According to non-SCC DFTB+LJ (tight binding), an atomically thin sheet of boron nitride (Fmm2) (4-layer slab) has a harmonic average of the effective mass of holes over crystal directions of 0.652 m_0.
According to PBEsol, the (11-20) surface of TiHfCN (R3m) (9.4 Å film) has a mean nearest-neighbor separation of 2.087 Å, an extent of the slab's atomic coordinates along the surface normal of 7.827 Å and a minimum atomic pair distance r_min of 1.990 Å.
At the HSE06 level, Ga substituting for Zn (4-fold site) in Zn2TiO4 (P4122) (1 in 8) shows a calculated HOMO-LUMO gap of 0.975 eV.
According to r2SCAN, MgPbO2(100) (P4/nmm) (film thickness 9.6 Å) has a CBM depth below vacuum of 3.34 eV.